| crystal | case | method | remark | energy change of the overall reaction per etched atom [eV] |
|---|---|---|---|---|
| β-ZrF₄(100) slab | reaction Zr* + 4 F* + Zn(C2H5)2(g) → Zr vacancy + ZrF3(C2H5)(g) + ZnF(C2H5)(g) at a top Zr atom (originally bonded to 6 F), 1.54 nm^2 surface supercell | HSE06-D3(BJ)//r²SCAN+rVV10 | r2SCAN+rVV10 missed its lab check on which materials etch | 4.21 |